DFT (r2SCAN) run on Sr16Ru15O48 (strontium ruthenium oxide) [P-1, #2] finished: computed band gap = 0.00 eV
DFT (r2SCAN) run on Ti2MoGa [P4/mmm] finished: interband ε2 (3 eV) = 22, interband ε2 (5 eV) = 11
r²SCAN+U run on AgCuMnCl6 [C2/c] finished: electrons per atom (filled shells, Ag 4d) = 9.8, band centre from the Fermi level (filled shells, Ag 4d) = -2.47 eV, electrons per atom (filled shells, Cu 3d) = 9.3, band centre from the Fermi level (filled shells, Cu 3d) = -4.06 eV, electrons per atom (filled shells, Mn 3d) = 5.1, band centre from the Fermi level (filled shells, Mn 3d) = -4.06 eV
r²SCAN+rVV10 run on CsKSnF4 (cesium potassium tin fluoride) [I4mm, #107] finished: electrons per atom (filled shells, Cs 5p) = 5.9, band centre from the valence band top (filled shells, Cs 5p) = -7.20 eV, electrons per atom (filled shells, K 3p) = 6.0, band centre from the valence band top (filled shells, K 3p) = -11.99 eV, electrons per atom (filled shells, Sn 5s) = 1.6, band centre from the valence band top (filled shells, Sn 5s) = -3.41 eV
hybrid DFT (HSE06) run on NaNiCo3O8 (sodium nickel cobalt oxide) [C2/m, #12] finished: sizes of the largest moments within atomic spheres (Co) = 1.03 μB
r²SCAN+rVV10 run on SrCa8Bi6 intermetallic [R-3, #148] finished: bulk over shear modulus = 2.02, longitudinal sound speed = 3.18 km/s, transverse sound speed = 1.74 km/s, mean sound speed = 1.94 km/s, Debye temperature = 175 K, minimum lattice thermal conductivity = 0.34 W/(m K)
DFT (r2SCAN) run on NaPd4As3 (sodium palladium arsenide) [Imm2, #44] finished: nearest neighbours (Pd–As) = 2.44 Å, nearest neighbours (Na–Pd) = 3.05 Å
DFT (r2SCAN) run on Hf3TiAs2P2 [P3m1, #156] finished: band centre from the Fermi level (filled shells, As 4p) = -3.55 eV, electrons per atom (filled shells, P 3p) = 3.8, band centre from the Fermi level (filled shells, P 3p) = -4.49 eV